NBrCl (P-1), +1.6% (100) biaxial strain
functional: HSE06+D3
lattice parameter a: 4.103 Å
b-axis lattice constant: 6.762 Å
length of lattice vector c: 7.283 Å
ρ_calc: 2.359 g/cm^3
mean nearest-neighbor separation: 1.949 Å
shortest bond length from Cl to its first coordination sphere: 2.371 Å

LuBiO3 (R-3), P = 8 GPa
functional: DFT-r2SCAN
lattice parameter a: 5.853 Å
length of lattice vector c: 13.93 Å
ρ_calc: 10.41 g/cm^3
mean nearest-neighbor separation: 2.176 Å
shortest bond length from Lu to its first coordination sphere: 2.159 Å
longest center-to-vertex distance in the Lu coordination polyhedron: 2.264 Å

LaNbS4 (P2/c)
functional: DFT-HSE06
lattice parameter a: 6.424 Å
b-axis lattice constant: 6.759 Å
length of lattice vector c: 6.664 Å
ρ_calc: 4.250 g/cm^3
mean nearest-neighbor separation: 2.467 Å
angle between the a and c axes of the conventional cell: 103.5 degrees

HfSeH2 (Pmn2_1)
functional: DFT-r2SCAN
lattice parameter a: 3.486 Å
b-axis lattice constant: 5.001 Å
length of lattice vector c: 5.493 Å
ρ_calc: 8.998 g/cm^3
mean nearest-neighbor separation: 2.138 Å

PuCl3 (plutonium trichloride) (P6_3/m)
functional: DFT-PBEsol
lattice parameter a: 7.288 Å
length of lattice vector c: 4.155 Å
ρ_calc: 6.089 g/cm^3
mean nearest-neighbor separation: 2.835 Å
shortest bond length from Pu to its first coordination sphere: 2.835 Å
longest center-to-vertex distance in the Pu coordination polyhedron: 2.873 Å
experiment: a = 7.394, c = 4.243 Å (hexagonal), density 5.7 g/cm³ (298 K, X-ray)

MgHf2Ti (P4/mmm)
functional: DFT-r2SCAN
lattice parameter a: 3.011 Å
length of lattice vector c: 9.272 Å
ρ_calc: 8.475 g/cm^3
mean nearest-neighbor separation: 2.983 Å

ZrGeO4 (zirconium germanate) (Cmmm), -0.75% (010) biaxial strain
functional: DFT-r2SCAN
lattice parameter a: 6.480 Å
b-axis lattice constant: 6.692 Å
length of lattice vector c: 3.043 Å
ρ_calc: 5.734 g/cm^3
mean nearest-neighbor separation: 1.925 Å
shortest bond length from O to its first coordination sphere: 1.864 Å

In2S3 (indium(III) sulfide) (C2/m), +1% (001) biaxial strain
functional: DFT-r2SCAN
lattice parameter a: 6.637 Å
b-axis lattice constant: 11.50 Å
length of lattice vector c: 6.572 Å
ρ_calc: 4.594 g/cm^3
mean nearest-neighbor separation: 2.581 Å
shortest bond length from S to its first coordination sphere: 2.572 Å
experiment: unstrained In2S3 (I41/amd): density 4.63 g/cm³

Mg2Zn2STe3 (Pmm2), under uniaxial strain of +3% in the [100] direction
functional: DFT-r2SCAN
lattice parameter a: 4.416 Å
b-axis lattice constant: 8.699 Å
length of lattice vector c: 5.977 Å
ρ_calc: 4.298 g/cm^3
mean nearest-neighbor separation: 2.556 Å
shortest bond length from S to its first coordination sphere: 2.452 Å

Ag4TeSe (P4mm)
functional: r²SCAN+D3(BJ)
lattice parameter a: 5.812 Å
length of lattice vector c: 4.416 Å
ρ_calc: 7.101 g/cm^3
mean nearest-neighbor separation: 2.587 Å
average bond length from Ag to its 6 closest atoms: 2.815 Å

ZrSHCl (R3m), under uniaxial strain of +2.4% in the [1-100] direction
functional: r²SCAN+D3(BJ)
lattice parameter a: 3.554 Å
length of lattice vector c: 19.11 Å
ρ_calc: 3.864 g/cm^3
mean nearest-neighbor separation: 2.312 Å
shortest bond length from Cl to its first coordination sphere: 2.632 Å
longest center-to-vertex distance in the Cl coordination polyhedron: 2.731 Å

MgCdO2 (R-3m)
functional: DFT-r2SCAN
lattice parameter a: 3.139 Å
length of lattice vector c: 15.72 Å
ρ_calc: 6.267 g/cm^3
mean nearest-neighbor separation: 2.192 Å
shortest interatomic distance involving Cd: 2.336 Å

Ta2Mo (P4/mmm)
functional: DFT-r2SCAN
lattice parameter a: 3.228 Å
length of lattice vector c: 9.847 Å
ρ_calc: 14.82 g/cm^3
mean nearest-neighbor separation: 2.786 Å

PbSi2CGe2 (P3m1), +1% biaxial strain in the (11-20) plane
functional: DFT-r2SCAN
lattice parameter a: 3.888 Å
length of lattice vector c: 9.556 Å
ρ_calc: 5.622 g/cm^3
mean nearest-neighbor separation: 2.214 Å
shortest bond length from C to its first coordination sphere: 1.877 Å
longest center-to-vertex distance in the C coordination polyhedron: 1.877 Å

V3Ag2 (Fmmm)
functional: DFT-r2SCAN
lattice parameter a: 4.268 Å
b-axis lattice constant: 4.271 Å
length of lattice vector c: 16.34 Å
ρ_calc: 8.220 g/cm^3
mean nearest-neighbor separation: 2.626 Å
average bond length from Ag to its 13 closest atoms: 2.910 Å

Hf2S3Se (Pm)
functional: r²SCAN+rVV10
lattice parameter a: 5.987 Å
b-axis lattice constant: 3.660 Å
length of lattice vector c: 6.337 Å
ρ_calc: 6.363 g/cm^3
mean nearest-neighbor separation: 2.560 Å
angle between the a and c axes of the conventional cell: 90.13 degrees